Simulation summary

| Crystal | Symmetry | System | Functional | Remark | Result |
|---|---|---|---|---|---|
| (100) orthorhombic Cu$_{2}$Zn$_{3}$ surface | Fdd2 | 8.7 Å slab | BEEF-vdW | - | density of electronic states g(E) within roughly 0.2 eV on either side of the Fermi level 0.313 states/eV per atom |
| (001) monoclinic TiMoSi$_{4}$ surface | C2/m | 21.2 Å slab | OFR2 | doubtful: it includes the strain energy of another functional's geometry | E$_{surf}$ 1.3 J m⁻² |
| Rh2CoAl | P3m1 | (11-20) surface, 4.0 Å film | DFT-PBEsol | - | density of electronic states g(E) within roughly 0.2 eV on either side of the Fermi level 1.417 states/eV per atom; DOS spin polarization near E$_{F}$ -11.00 %; maximum local spin moment 1.653 μB |
| MnNi$_{2}$Al$_{3}$ | - | (110) slab, slab thickness of about 8 Å | HSEsol | - | work function Φ 4.8 eV |